Compound & Symmetry & System & Method & Remark & Substitution energy [eV] \\
\hline
FePt$_2$Ni & P4mm, #99 & $\mathrm{Mn_{Fe}}$, sublattice concentration 1/8 & SevenNet-l3i5 (machine-learned potential) & doubtful: it relaxed to a cell whose proportions differ from the given one's by over 8% & -0.36 \\
Cu$_3$BiS$_4$ & Pmn2$_1$, #31 & $\mathrm{Mo_{Bi}}$, sublattice concentration 1/4 & r2SCAN & - & -1.11 \\
CrPd$_2$Au & P4/mmm, #123 & $\mathrm{Ni_{Cr}}$, sublattice concentration 1/8 & MACE-MPA-0 (machine-learned potential) & - & 0.52 \\
palmierite-type strontium orthovanadate & - & $\mathrm{Nb_{Sr}}$ (10-fold site), sublattice concentration 1/6 & HSE06 & - & 5.82 \\
HfSn3Se8 & P-1 & S substituting for Se (site 1 of 4), 1 in 16 & vdW-DF-cx & doubtful: it includes the strain energy of another functional's geometry & -0.46 \\
Sc$_2$AsSb & P6$_3$/mmc, #194 & $\mathrm{Bi_{Sb}}$, sublattice concentration 1/8 & BLYP & doubtful: it includes the strain energy of another functional's geometry & 0.61 \\
SnSi2As4 & P-42m & Al substituting for Sn, 1 in 4 & HSE06 & doubtful: it includes the strain energy of another functional's geometry & -0.28 \\
Na2SrThTe4 & P2/m & Sb substituting for Te (next to 3 Na, 1 Sr and 2 Th), 1 in 16 & r2SCAN+D3(BJ)-ATM & doubtful: it includes the strain energy of another functional's geometry & 2.32 \\
Y$_6$Ge$_2$SbSe$_3$ & P$\bar{1}$, #2 & $\mathrm{S_{Se}}$ (site 2 of 2), sublattice concentration 1/12 & HSE06 & - & -0.10 \\
Nb$_6$CP$_2$ & C2/m, #12 & vanadium substituting for Nb (14-fold site), sublattice concentration 1/18 & r2SCAN+SOC & - & 0.55 \\
Mg$_6$YAg$_4$ & P$\bar{6}$m2, #187 & $\mathrm{Li_{Mg}}$ (13-fold site), sublattice concentration 1/18 & PBEsol & - & 0.10 \\
ScInF4 & P-1 & Ti substituting for Sc, 1 in 6 & MACE-MPA-0 (machine-learned potential) & - & 2.45 \\